crystal, space group, method, remark, highest zone-center phonon [cm⁻¹]
rhombohedral Co4PtRh3, "R3m, rhombohedral", MACE-MPA-0 (machine-learned potential), without LO-TO splitting, 253